Computed values

[PBEsol] Si: silicon with 3 B added and 4 Si removed, in charge state −1, structure fa67a6: energy relative to the starting structure = -0.93 eV
[PBEsol] GaN: GaN with 2 C added and 1 N removed, structure f064a1: energy relative to the starting structure = -0.49 eV
[PBEsol] SiO2: α-quartz with 2 O added, structure f2001a: energy relative to the starting structure = -2.56 eV
[PBEsol] HfO2: polar orthorhombic HfO2 with 2 H added, in charge state +2, structure 0f9328: energy relative to the starting structure = -0.69 eV
[PBEsol] Cu: the Cu(111) surface with 2 Cu and 1 Si added, structure da077e: energy relative to the starting structure = -0.14 eV
[PBEsol] ZrO2: monoclinic ZrO2 with 2 Al and 1 O added, and 2 Zr removed, in charge state −1, structure 028a07: energy relative to the starting structure = -0.47 eV
[r²SCAN] SiC: 4H-SiC with 4 C and 1 H added, structure 6c70ca: energy relative to the starting structure = -0.35 eV
[PBEsol] AlN: AlN with 1 C and 2 O added, and 2 N removed, structure 9aacb7: energy relative to the starting structure = -0.40 eV